DFT results

Compound, Case, Functional, Remark, d(Pt–Cl) at the transition state for the bond being cleaved [Å], net charge on the adsorbate at the saddle point (Bader partitioning) [e], Zero-point energy contribution to the forward activation barrier [eV]
Cl elimination from adsorbed PtCl2(CO)2 to adsorbed PtCl(CO)2 on Si-terminated PtSi(011) (lattice axes b < a < c) carrying 15.8 preadsorbed Si/nm², 1.58 nm² cell, rev-vdW-DF2, "the barrier may be too high, as the path starts above the reactants' lowest state; the saddle has no imaginary mode on a rigid slab; the search may have missed a lower arrangement of the layer; the saddle is mainly another motion than the bond's breaking", 2.39, -1.34, -0.03